Relaxed structures from a DFT study of an S vacancy near the interface of amorphous HfO2 on monolayer MoS2

They can include metastable forms and reference structures, such as a clean host or a free molecule. Learned potentials proposed many of the starting structures, and made any amorphous part.

A periodic cell (H8Hf46Mo16O96S31, charge +4), relaxed in r2SCAN+rVV10:
197
Lattice="12.6898 0 0 0 10.9897 0 0 0 19.6023" pbc="T T T"
S 1.335 1.344 1.532
S 4.475 1.373 1.51
S 7.638 1.35 1.496
S 6.034 4.124 1.507
S 9.249 4.102 1.533
S 12.447 4.104 1.546
S 7.642 6.87 1.531
S 10.848 6.852 1.521
S 2.905 9.64 1.532
S 6.077 9.638 1.54
S 9.256 9.629 1.55
S 12.452 9.612 1.539
S 10.847 1.366 1.563
S 2.924 4.123 1.552
S 1.344 6.863 1.565
S 4.471 6.884 1.584
Mo 7.625 3.191 3.049
Mo 12.432 0.444 3.112
Mo 2.931 0.477 3.075
Mo 6.041 0.478 3.053
Mo 9.229 0.464 3.086
Mo 1.349 3.175 3.106
Mo 4.489 3.168 3.063
Mo 10.841 3.207 3.097
Mo 2.915 5.943 3.138
Mo 9.235 5.947 3.066
Mo 12.429 5.94 3.094
Mo 6.07 5.95 3.098
Mo 1.339 8.694 3.113
Mo 4.489 8.733 3.107
Mo 7.646 8.703 3.089
Mo 10.856 8.688 3.072
S 1.378 1.356 4.637
S 7.588 1.386 4.617
S 10.811 1.372 4.64
S 6.05 4.068 4.615
S 9.218 4.115 4.622
S 12.433 4.112 4.645
S 10.818 6.848 4.611
S 7.659 6.868 4.632
S 9.254 9.597 4.595
S 12.43 9.593 4.627
S 2.939 9.673 4.646
S 6.053 9.683 4.641
S 2.954 4.045 4.656
S 1.323 6.853 4.662
S 4.51 6.883 4.663
H 9.031 10.12 6.705
O 2.469 2.046 7.15
H 11.135 7.464 7.108
H 9.037 3.436 7.175
O 11.861 10.687 7.207
O 12.023 2.611 7.264
O 12.069 7.537 7.343
O 9.119 10.837 7.343
H 6.286 5.427 7.452
O 6.723 6.296 7.537
Hf 10.692 1.222 7.571
O 1.582 4.803 7.58
O 3.629 6.651 7.594
O 5.309 3.904 7.779
O 4.295 9.826 7.78
O 8.955 2.818 7.921
O 1.885 9.811 7.909
O 5.151 1.115 8.234
Hf 3.082 0.536 8.288
Hf 1.014 2.869 8.263
Hf 3.589 4.768 8.271
O 11.009 5 8.341
Hf 12.634 9.329 8.374
Hf 0.107 5.877 8.538
O 7.562 8.995 8.454
Hf 3.242 8.261 8.597
Hf 6.57 2.595 8.651
Hf 5.968 10.229 8.825
O 1.274 7.556 9.01
O 7.488 0.692 9.242
O 1.011 1.142 9.245
Hf 7.206 7.072 9.251
O 9.129 6.423 9.383
O 10.695 8.851 9.38
Hf 9.089 10.07 9.404
O 10.485 0.708 9.454
O 2.89 3.232 9.547
O 5.293 8.109 9.533
O 7.473 4.408 9.556
Hf 9.58 4.388 9.64
O 0.504 4.249 9.829
O 3.733 5.537 10.156
O 3.143 0.205 10.292
O 0.417 9.745 10.318
O 12.211 6.559 10.434
O 5.936 2.554 10.514
O 11.124 3.192 10.576
O 3.042 8.311 10.716
O 8.439 8.533 10.827
O 5.766 10.591 10.756
Hf 10.222 7.365 10.928
O 8.565 2.675 11.006
O 6.493 6.242 11.073
Hf 0.869 7.989 11.148
Hf 1.155 0.551 11.151
Hf 10.307 1.569 11.334
Hf 4.614 7.012 11.268
O 8.87 10.937 11.31
Hf 7.088 1.065 11.416
O 10.257 5.353 11.371
Hf 2.987 3.98 11.463
Hf 6.839 4.176 11.561
Hf 12.198 4.685 11.64
Hf 4.024 10.22 11.847
O 1.524 5.375 11.921
O 1.791 2.315 12.074
O 11.639 8.284 12.114
O 12.049 0.765 12.205
O 4.903 4.231 12.303
O 5.214 8.624 12.474
O 2.043 10.249 12.456
Hf 8.262 9.301 12.755
O 4.525 0.651 13.045
O 6.873 2.432 13.035
O 8.204 4.685 13.027
O 9.29 7.401 12.977
O 1.522 7.877 12.998
O 3.767 6.547 13.103
O 7.118 10.873 13.162
O 9.816 1.688 13.314
O 12.304 3.585 13.364
O 9.955 9.838 13.534
O 12.21 6.15 13.612
O 2.8 4.027 13.678
Hf 1.813 6.074 13.96
Hf 11.21 0.342 14.121
Hf 1.33 2.613 14.12
Hf 11.067 7.941 14.051
O 6.038 5.954 14.195
Hf 8.539 3.018 14.27
Hf 5.029 7.746 14.316
Hf 5.905 0.895 14.439
Hf 4.663 4.466 14.449
Hf 8.068 6.292 14.38
O 7.193 8.323 14.379
Hf 1.618 9.447 14.354
O 1.689 0.552 14.643
O 12.268 9.577 14.553
O 3.574 9.122 14.82
O 4.811 2.51 15.148
Hf 11.588 4.796 15.15
O 10.01 6.175 15.121
O 12.451 1.765 15.331
O 0.954 4.577 15.311
O 1.401 7.536 15.354
O 7.547 1.785 15.54
O 10.208 3.273 15.464
O 7.84 4.528 15.518
O 3.463 5.848 15.454
O 5.733 10.323 15.679
O 10.226 0.542 15.839
O 9.904 8.727 15.89
O 2.274 2.599 16.103
O 5.264 7.814 16.348
O 11.996 6.598 16.364
O 7.867 6.936 16.469
O 5.301 4.514 16.616
Hf 7.104 8.906 16.561
O 1.655 9.687 16.622
Hf 1.32 0.728 16.699
Hf 3.922 9.521 16.833
Hf 11.234 2.116 17.039
Hf 4.249 2.473 17.103
Hf 10.167 7.104 17.092
O 11.849 4.115 17.154
Hf 0.845 7.748 17.216
O 8.103 10.54 17.197
O 3.36 0.539 17.292
Hf 1.239 4.001 17.28
Hf 7.2 5.09 17.326
O 12.074 0.135 17.375
Hf 3.818 6.007 17.43
Hf 10.243 10.162 17.369
Hf 7.753 1.569 17.508
O 1.632 5.941 17.827
O 3.08 7.931 17.796
O 5.814 1.58 17.948
O 11.611 8.479 17.93
O 0.543 2.208 18.003
O 3.254 4.014 18.054
O 5.68 9.431 18.142
O 9.764 1.315 18.214
O 7.814 3.454 18.172
O 9.182 5.666 18.245
O 8.962 8.495 18.265
O 5.68 6.157 18.523
H 5.88 10.309 18.502
H 9.565 4.851 18.593
H 5.836 7.05 18.86
H 8.824 8.258 19.187

A periodic cell (H8Hf46Mo16O96S31, charge -2, net moment 2 μB), relaxed in r2SCAN+rVV10:
197
Lattice="12.6898 0 0 0 10.9897 0 0 0 19.6023" pbc="T T T"
S 1.281 1.428 1.509
S 4.454 1.426 1.451
S 7.651 1.429 1.464
S 2.858 4.168 1.513
S 6.064 4.171 1.472
S 9.257 4.167 1.528
S 12.411 4.168 1.536
S 1.305 6.919 1.514
S 4.445 6.922 1.532
S 7.641 6.923 1.495
S 10.829 6.915 1.502
S 2.892 9.664 1.476
S 6.051 9.669 1.503
S 9.239 9.703 1.523
S 12.426 9.691 1.507
S 10.831 1.445 1.563
Mo 2.894 0.515 2.999
Mo 6.039 0.53 2.989
Mo 4.477 3.239 2.99
Mo 7.635 3.256 3.042
Mo 6.056 5.993 3.049
Mo 7.627 8.755 3.048
Mo 10.837 8.755 3.043
Mo 9.208 0.532 3.074
Mo 12.416 0.508 3.095
Mo 1.307 3.246 3.095
Mo 10.826 3.278 3.112
Mo 2.886 5.987 3.078
Mo 9.224 6.013 3.058
Mo 12.415 6.011 3.076
Mo 1.322 8.753 3.056
Mo 4.47 8.764 3.061
S 1.369 1.406 4.62
S 7.545 1.443 4.613
S 2.95 4.103 4.63
S 6.028 4.117 4.592
S 9.2 4.188 4.628
S 12.424 4.196 4.649
S 1.325 6.923 4.635
S 4.484 6.917 4.61
S 7.626 6.928 4.606
S 10.805 6.93 4.602
S 9.221 9.649 4.569
S 12.431 9.643 4.601
S 2.926 9.725 4.612
S 6.023 9.737 4.609
S 10.786 1.424 4.662
H 8.981 10.13 6.642
H 11.385 7.44 6.807
H 8.974 3.392 7.122
O 2.507 2.054 7.256
O 11.915 10.683 7.296
O 12.048 2.586 7.383
H 6.289 5.431 7.372
O 12.172 7.515 7.366
O 9.155 10.758 7.357
Hf 10.711 1.199 7.49
O 1.583 4.757 7.622
O 6.69 6.294 7.563
O 3.644 6.606 7.64
O 5.328 3.864 7.798
O 4.305 9.781 7.829
O 8.921 2.824 7.913
O 1.905 9.768 7.98
Hf 3.589 4.711 8.248
Hf 3.099 0.508 8.308
O 5.17 1.08 8.256
Hf 1.039 2.848 8.347
O 11.016 4.985 8.352
Hf 12.659 9.287 8.4
O 7.561 8.96 8.482
Hf 6.594 2.582 8.638
Hf 0.099 5.819 8.554
Hf 3.254 8.208 8.635
Hf 5.981 10.201 8.834
O 1.302 7.494 9.077
O 7.497 0.662 9.242
O 1.047 1.102 9.302
Hf 7.198 7.027 9.258
O 10.438 0.731 9.413
O 9.112 6.423 9.422
O 10.711 8.844 9.418
Hf 9.103 10.054 9.386
O 2.983 3.197 9.592
O 7.47 4.404 9.562
Hf 9.603 4.39 9.599
O 5.295 8.071 9.578
O 0.596 4.254 9.915
O 3.697 5.552 10.147
O 3.174 0.174 10.318
O 12.185 6.539 10.439
O 0.447 9.693 10.363
O 5.954 2.527 10.512
O 11.122 3.188 10.578
O 3.06 8.288 10.77
O 8.442 8.529 10.849
O 5.794 10.56 10.772
Hf 10.212 7.347 10.935
O 8.559 2.642 10.998
O 6.503 6.218 11.102
Hf 1.172 0.512 11.188
Hf 0.878 7.921 11.176
Hf 10.312 1.556 11.296
Hf 4.619 6.956 11.296
O 8.877 10.921 11.306
Hf 7.106 1.054 11.415
Hf 2.93 4.006 11.432
O 10.253 5.332 11.379
Hf 6.844 4.151 11.549
Hf 12.196 4.673 11.628
Hf 4.041 10.176 11.849
O 1.506 5.452 11.963
O 1.793 2.298 12.09
O 11.644 8.254 12.127
O 12.048 0.754 12.184
O 4.879 4.252 12.267
O 5.247 8.596 12.481
O 2.082 10.242 12.492
Hf 8.264 9.291 12.757
O 4.551 0.608 13.049
O 6.864 2.427 13.032
O 8.204 4.67 13.024
O 9.289 7.388 12.987
O 1.516 7.888 13.037
O 3.761 6.551 13.138
O 7.145 10.876 13.179
O 9.814 1.691 13.285
O 12.319 3.584 13.362
O 9.961 9.829 13.512
O 2.785 4.032 13.675
O 12.205 6.156 13.656
Hf 1.795 6.078 13.993
Hf 11.188 0.358 14.128
Hf 1.332 2.598 14.135
Hf 11.066 7.941 14.062
O 6.035 5.954 14.175
Hf 8.545 3.011 14.281
Hf 5.042 7.751 14.331
Hf 4.648 4.475 14.44
Hf 8.07 6.282 14.386
O 7.202 8.311 14.389
Hf 1.614 9.454 14.385
Hf 5.912 0.883 14.453
O 12.264 9.591 14.538
O 1.72 0.541 14.658
O 3.566 9.094 14.834
O 4.794 2.502 15.114
O 10.013 6.168 15.131
Hf 11.579 4.781 15.174
O 12.453 1.76 15.33
O 0.95 4.568 15.322
O 10.201 3.269 15.449
O 1.363 7.537 15.381
O 7.54 1.784 15.539
O 7.823 4.527 15.497
O 3.449 5.837 15.469
O 5.719 10.288 15.654
O 10.196 0.532 15.796
O 9.945 8.704 15.865
O 2.269 2.597 16.096
O 12.002 6.544 16.422
O 5.259 7.791 16.351
O 7.872 6.922 16.462
O 5.307 4.51 16.566
Hf 7.098 8.879 16.601
O 1.652 9.678 16.637
Hf 1.292 0.721 16.707
Hf 3.915 9.517 16.845
Hf 11.236 2.086 17.031
Hf 4.244 2.466 17.084
O 11.844 4.085 17.149
Hf 10.185 7.114 17.114
O 8.094 10.523 17.124
O 3.357 0.532 17.268
Hf 1.238 3.988 17.293
Hf 7.225 5.063 17.328
Hf 0.839 7.734 17.256
O 12.089 0.119 17.381
Hf 3.824 5.998 17.448
Hf 10.272 10.187 17.354
Hf 7.755 1.538 17.522
O 1.641 5.928 17.834
O 3.072 7.917 17.775
O 5.809 1.583 17.881
O 11.614 8.475 17.919
O 0.55 2.211 17.988
O 3.265 4.008 18.018
O 7.876 3.425 18.099
O 5.666 9.403 18.122
O 9.768 1.248 18.175
O 9.179 5.661 18.215
O 8.953 8.514 18.235
O 5.693 6.065 18.483
H 9.536 4.932 18.738
H 5.857 10.182 18.664
H 5.832 6.682 19.213
H 8.829 8.389 19.184

A periodic cell (H8Hf46Mo16O96S31, charge -3, net moment 1 μB), relaxed in r2SCAN+rVV10:
197
Lattice="12.6898 0 0 0 10.9897 0 0 0 19.6023" pbc="T T T"
S 7.766 1.42 1.403
S 9.411 9.639 1.436
S 10.963 1.437 1.53
S 4.573 1.454 1.524
S 6.144 4.182 1.475
S 9.413 4.162 1.464
S 12.567 4.168 1.536
S 1.456 6.939 1.543
S 7.767 6.889 1.467
S 10.98 6.896 1.482
S 6.196 9.698 1.526
S 12.583 9.691 1.512
S 1.441 1.437 1.569
S 3.006 4.193 1.579
S 4.585 6.966 1.569
S 3.048 9.71 1.559
Mo 9.296 0.432 2.947
Mo 7.774 3.269 2.917
Mo 6.232 0.568 3.022
Mo 9.363 5.984 3.023
Mo 7.817 8.725 3.007
Mo 10.974 8.737 3.021
Mo 3.03 0.535 3.125
Mo 12.526 0.509 3.092
Mo 1.434 3.269 3.134
Mo 4.612 3.274 3.095
Mo 10.946 3.279 3.076
Mo 3.027 6.024 3.123
Mo 6.196 5.994 3.055
Mo 12.552 6.007 3.08
Mo 1.458 8.767 3.091
Mo 4.634 8.789 3.109
S 9.339 9.665 4.55
S 10.777 1.396 4.609
S 6.271 4.105 4.592
S 9.293 4.115 4.585
S 7.793 6.914 4.576
S 10.92 6.912 4.586
S 6.304 9.744 4.615
S 12.533 9.651 4.604
S 1.398 1.422 4.663
S 4.705 1.449 4.655
S 3.051 4.189 4.685
S 12.514 4.193 4.65
S 1.437 6.938 4.659
S 4.655 6.934 4.652
S 3.044 9.684 4.668
H 8.958 10.136 6.614
H 11.448 7.45 6.714
H 8.906 3.413 7.1
O 2.484 2.089 7.287
H 6.263 5.46 7.331
O 11.878 10.691 7.303
O 9.099 10.764 7.342
Hf 10.669 1.204 7.425
O 12.007 2.593 7.41
O 12.166 7.528 7.365
O 1.542 4.766 7.635
O 6.657 6.313 7.568
O 3.609 6.612 7.652
O 5.295 3.87 7.806
O 4.273 9.795 7.844
O 8.856 2.847 7.894
O 1.874 9.782 7.992
Hf 3.553 4.712 8.242
Hf 3.07 0.526 8.321
O 5.133 1.094 8.283
Hf 0.996 2.861 8.368
O 10.989 4.992 8.364
Hf 12.629 9.298 8.401
O 7.525 8.969 8.496
Hf 6.563 2.599 8.648
Hf 0.065 5.836 8.556
Hf 3.223 8.217 8.643
Hf 5.949 10.214 8.843
O 1.273 7.503 9.094
O 7.462 0.674 9.246
O 1.021 1.109 9.311
Hf 7.164 7.036 9.262
O 10.381 0.764 9.379
O 9.079 6.432 9.423
O 10.68 8.861 9.422
Hf 9.073 10.074 9.371
O 2.954 3.21 9.608
O 7.433 4.42 9.576
Hf 9.567 4.398 9.599
O 5.261 8.078 9.586
O 0.57 4.267 9.934
O 3.661 5.565 10.15
O 3.147 0.187 10.33
O 12.147 6.552 10.441
O 0.417 9.702 10.37
O 5.926 2.537 10.527
O 11.088 3.203 10.584
O 3.029 8.301 10.78
O 5.767 10.568 10.785
Hf 10.176 7.362 10.936
O 8.411 8.539 10.855
O 8.525 2.65 10.995
O 6.471 6.229 11.113
Hf 1.143 0.52 11.197
Hf 0.843 7.929 11.184
Hf 10.278 1.56 11.279
Hf 4.586 6.964 11.301
O 8.844 10.929 11.302
Hf 7.077 1.064 11.427
Hf 2.888 4.027 11.436
O 10.214 5.345 11.381
Hf 6.812 4.161 11.563
Hf 12.156 4.689 11.635
Hf 4.012 10.185 11.86
O 1.465 5.477 11.971
O 1.758 2.308 12.099
O 11.608 8.262 12.131
O 12.012 0.764 12.175
O 4.842 4.261 12.271
O 5.214 8.604 12.488
O 2.054 10.255 12.503
Hf 8.226 9.295 12.763
O 6.833 2.432 13.047
O 8.174 4.669 13.036
O 9.254 7.396 12.994
O 1.481 7.906 13.047
O 4.53 0.603 13.071
O 3.721 6.562 13.138
O 7.121 10.888 13.197
O 9.777 1.702 13.276
O 12.286 3.598 13.367
O 9.926 9.838 13.509
O 2.744 4.048 13.68
O 12.168 6.17 13.663
Hf 1.756 6.093 14.002
Hf 11.148 0.373 14.124
Hf 1.294 2.611 14.144
Hf 11.027 7.954 14.071
O 5.997 5.959 14.169
Hf 8.504 3.005 14.308
Hf 5.004 7.755 14.339
Hf 4.609 4.483 14.444
Hf 8.032 6.286 14.391
O 7.162 8.315 14.393
Hf 1.582 9.468 14.397
Hf 5.888 0.886 14.482
O 12.23 9.606 14.534
O 1.685 0.556 14.664
O 3.534 9.107 14.85
O 4.753 2.508 15.112
O 9.976 6.173 15.136
Hf 11.542 4.791 15.181
O 12.414 1.774 15.332
O 0.912 4.585 15.331
O 10.169 3.276 15.45
O 1.323 7.552 15.391
O 7.779 4.533 15.501
O 3.413 5.855 15.468
O 7.501 1.79 15.581
O 5.68 10.299 15.693
O 10.165 0.538 15.793
O 9.912 8.707 15.859
O 2.224 2.615 16.101
O 5.22 7.789 16.349
O 11.963 6.557 16.428
O 7.833 6.919 16.458
O 5.263 4.518 16.558
Hf 7.066 8.873 16.637
O 1.615 9.692 16.645
Hf 1.253 0.735 16.714
Hf 3.889 9.536 16.865
Hf 11.194 2.093 17.04
Hf 4.198 2.493 17.085
Hf 10.144 7.122 17.119
O 8.062 10.534 17.107
O 11.804 4.094 17.153
O 3.316 0.547 17.27
Hf 1.193 4.004 17.306
Hf 7.193 5.065 17.339
Hf 0.795 7.751 17.266
O 12.051 0.128 17.377
Hf 3.787 6.017 17.45
Hf 10.228 10.198 17.358
Hf 7.694 1.527 17.591
O 1.598 5.948 17.835
O 3.032 7.933 17.782
O 5.745 1.628 17.901
O 11.561 8.489 17.92
O 0.511 2.221 17.994
O 3.218 4.033 18.022
O 7.857 3.426 18.087
O 5.634 9.347 18.147
O 9.733 1.243 18.172
O 9.142 5.665 18.208
O 8.878 8.516 18.209
O 5.652 6.057 18.48
H 9.488 4.986 18.806
H 5.829 9.895 18.924
H 8.774 8.434 19.169
H 5.765 6.591 19.279

A periodic cell (H8Hf46Mo16O96S31, charge -2), relaxed in r2SCAN+rVV10:
197
Lattice="12.6898 0 0 0 10.9897 0 0 0 19.6023" pbc="T T T"
S 7.789 1.42 1.394
S 9.418 9.658 1.435
S 4.595 1.454 1.522
S 11.031 1.451 1.477
S 9.357 4.13 1.506
S 6.179 4.199 1.49
S 12.568 4.178 1.524
S 1.466 6.945 1.542
S 7.771 6.916 1.494
S 10.973 6.887 1.48
S 12.604 9.686 1.494
S 1.473 1.444 1.557
S 3.011 4.216 1.567
S 4.608 6.986 1.584
S 3.068 9.717 1.562
S 6.205 9.757 1.555
Mo 9.395 0.517 2.894
Mo 6.235 0.687 3.045
Mo 7.668 3.18 2.997
Mo 9.356 5.989 3.033
Mo 10.991 8.744 3.005
Mo 7.82 8.771 3.023
Mo 3.05 0.547 3.128
Mo 12.554 0.514 3.075
Mo 10.971 3.244 3.065
Mo 1.441 3.279 3.12
Mo 4.61 3.291 3.086
Mo 3.039 6.04 3.124
Mo 6.211 6.014 3.081
Mo 12.552 6.012 3.075
Mo 1.471 8.776 3.087
Mo 4.645 8.812 3.12
S 9.382 9.73 4.506
S 10.831 1.404 4.601
S 6.221 4.123 4.64
S 9.286 4.088 4.569
S 12.516 4.195 4.641
S 7.811 6.948 4.598
S 10.922 6.922 4.581
S 12.545 9.656 4.595
S 6.305 9.811 4.606
S 1.413 1.433 4.654
S 4.695 1.502 4.68
S 3.044 4.203 4.678
S 1.438 6.945 4.655
S 4.661 6.954 4.665
S 3.049 9.697 4.675
H 8.967 10.135 6.622
H 11.392 7.449 6.772
H 8.927 3.406 7.113
O 2.477 2.073 7.274
O 11.868 10.676 7.288
O 9.096 10.773 7.338
O 12.013 2.586 7.387
H 6.255 5.44 7.374
O 12.155 7.523 7.365
Hf 10.674 1.199 7.465
O 1.545 4.762 7.628
O 6.662 6.302 7.56
O 3.606 6.611 7.646
O 5.291 3.869 7.805
O 4.27 9.792 7.837
O 8.87 2.83 7.898
O 1.87 9.779 7.984
Hf 3.066 0.52 8.324
O 5.132 1.088 8.277
Hf 3.551 4.713 8.255
Hf 0.996 2.855 8.363
O 10.983 4.989 8.356
Hf 12.625 9.294 8.404
O 7.524 8.965 8.487
Hf 0.062 5.828 8.56
Hf 3.218 8.215 8.641
Hf 6.559 2.591 8.653
Hf 5.945 10.207 8.845
O 1.267 7.503 9.086
O 7.46 0.668 9.246
O 1.011 1.105 9.308
Hf 7.163 7.031 9.261
O 10.395 0.746 9.396
O 9.077 6.428 9.423
O 10.675 8.853 9.417
Hf 9.066 10.064 9.379
O 2.946 3.202 9.604
O 7.433 4.41 9.57
Hf 9.568 4.395 9.602
O 5.26 8.076 9.582
O 0.558 4.261 9.922
O 3.662 5.556 10.154
O 3.139 0.182 10.33
O 12.148 6.546 10.444
O 0.411 9.7 10.368
O 5.92 2.532 10.526
O 11.085 3.194 10.584
O 3.025 8.296 10.775
O 5.76 10.564 10.785
Hf 10.175 7.355 10.937
O 8.407 8.535 10.851
O 8.522 2.645 10.999
O 6.467 6.222 11.107
Hf 1.136 0.516 11.197
Hf 0.84 7.929 11.183
Hf 10.275 1.557 11.294
Hf 4.583 6.963 11.3
O 8.842 10.924 11.305
Hf 7.073 1.058 11.428
Hf 2.894 4.012 11.442
O 10.214 5.339 11.38
Hf 6.81 4.156 11.561
Hf 12.157 4.679 11.636
Hf 4.006 10.182 11.862
O 1.467 5.455 11.97
O 1.755 2.302 12.099
O 11.606 8.259 12.132
O 12.01 0.758 12.184
O 4.844 4.25 12.276
O 5.208 8.599 12.491
O 2.045 10.246 12.5
Hf 8.225 9.291 12.762
O 6.829 2.427 13.045
O 8.171 4.667 13.034
O 9.25 7.39 12.992
O 1.479 7.894 13.044
O 4.519 0.604 13.068
O 3.721 6.552 13.137
O 7.114 10.88 13.193
O 9.775 1.695 13.284
O 12.28 3.587 13.369
O 9.923 9.831 13.514
O 2.745 4.036 13.684
O 12.165 6.16 13.658
Hf 1.756 6.082 13.998
Hf 11.147 0.363 14.131
Hf 1.292 2.601 14.144
Hf 11.026 7.945 14.069
O 5.995 5.953 14.176
Hf 8.504 3.006 14.299
Hf 4.999 7.747 14.339
Hf 4.61 4.473 14.444
Hf 8.029 6.282 14.39
O 7.159 8.313 14.394
Hf 1.577 9.458 14.394
Hf 5.881 0.882 14.472
O 12.226 9.595 14.543
O 1.681 0.545 14.666
O 3.531 9.1 14.848
O 4.754 2.502 15.119
O 9.972 6.167 15.135
Hf 11.54 4.783 15.178
O 12.412 1.764 15.338
O 0.91 4.574 15.33
O 1.326 7.541 15.388
O 10.164 3.27 15.454
O 7.778 4.527 15.503
O 3.413 5.847 15.468
O 7.498 1.787 15.568
O 5.678 10.299 15.69
O 10.158 0.532 15.8
O 9.901 8.705 15.865
O 2.225 2.602 16.105
O 11.959 6.554 16.421
O 5.22 7.791 16.355
O 7.829 6.917 16.461
O 5.259 4.51 16.572
Hf 7.064 8.875 16.62
O 1.613 9.682 16.646
Hf 1.249 0.725 16.716
Hf 3.883 9.524 16.86
Hf 11.192 2.088 17.04
Hf 4.198 2.477 17.088
Hf 10.139 7.114 17.116
O 8.052 10.531 17.13
O 11.802 4.089 17.155
O 3.313 0.536 17.282
Hf 1.191 3.993 17.303
Hf 7.183 5.065 17.333
Hf 0.792 7.741 17.259
O 12.046 0.122 17.388
Hf 3.779 6.005 17.447
Hf 10.224 10.19 17.359
Hf 7.699 1.536 17.561
O 1.594 5.937 17.839
O 3.033 7.923 17.789
O 5.75 1.608 17.909
O 11.559 8.477 17.925
O 0.51 2.214 18.001
O 3.216 4.017 18.03
O 7.836 3.43 18.106
O 9.726 1.25 18.179
O 9.134 5.665 18.22
O 8.882 8.508 18.216
O 5.633 9.354 18.153
O 5.644 6.062 18.491
H 9.485 4.953 18.773
H 5.839 10.049 18.794
H 5.778 6.714 19.192
H 8.766 8.405 19.17
